## pyroxene-type BiGaO3
G₀W₀@r2SCAN, with spin-orbit coupling where it matters, at 300 K results
p-type DOS effective mass m_d* at the G₀W₀ level: 2.16 m_e

## LiSrAs [Pnma]
G₀W₀@r2SCAN, with spin-orbit coupling where it matters, at 300 K results
p-type DOS effective mass m_d* at the G₀W₀ level: 0.47 m_e

## CaGa2P2 [P63/mmc, no. 194]
G₀W₀@r2SCAN, with spin-orbit coupling where it matters, at 300 K results
p-type DOS effective mass m_d* at the G₀W₀ level: 0.27 m_e

## wurtzite AlAs
G₀W₀@r2SCAN, with spin-orbit coupling where it matters, at 300 K results
p-type DOS effective mass m_d* at the G₀W₀ level: 0.55 m_e

## CaZn2N2 [P-3m1, no. 164]
G₀W₀@r2SCAN, with spin-orbit coupling where it matters, at 300 K results
p-type DOS effective mass m_d* at the G₀W₀ level: 1.46 m_e

## Hf3SnO8 [P2, no. 3]
G₀W₀@r2SCAN, with spin-orbit coupling where it matters, at 300 K results
p-type DOS effective mass m_d* at the G₀W₀ level: 5.94 m_e

## Rb3NaTe2 [Ibam, no. 72]
G₀W₀@r2SCAN, with spin-orbit coupling where it matters, at 300 K results
p-type DOS effective mass m_d* at the G₀W₀ level: 10.76 m_e

## CaAg2SnS4 [I-42m]
G₀W₀@r2SCAN, with spin-orbit coupling where it matters, at 300 K results
p-type DOS effective mass m_d* at the G₀W₀ level: 1.95 m_e

## K4Hf5O12 [P-3m1, no. 164]
G₀W₀@r2SCAN, with spin-orbit coupling where it matters, at 300 K results
p-type DOS effective mass m_d* at the G₀W₀ level: 3.13 m_e

## NaInTe2 [I4/mcm, no. 140]
G₀W₀@r2SCAN, with spin-orbit coupling where it matters, at 300 K results
p-type DOS effective mass m_d* at the G₀W₀ level: 1.32 m_e

## Ag4HgGe2S7 [Cc, no. 9]
G₀W₀@r2SCAN, with spin-orbit coupling where it matters, at 300 K results
p-type DOS effective mass m_d* at the G₀W₀ level: 2.22 m_e

## CNAS (Ca3Al3NbSi2O14)
G₀W₀@r2SCAN, with spin-orbit coupling where it matters, at 300 K results
p-type DOS effective mass m_d* at the G₀W₀ level: 8.47 m_e

## perovskite LaLuO3
G₀W₀@r2SCAN, with spin-orbit coupling where it matters, at 300 K results
p-type DOS effective mass m_d* at the G₀W₀ level: 3.13 m_e

## pyrochlore La2Hf2O7 [Fd-3m]
G₀W₀@r2SCAN, with spin-orbit coupling where it matters, at 300 K results
p-type DOS effective mass m_d* at the G₀W₀ level: 2.87 m_e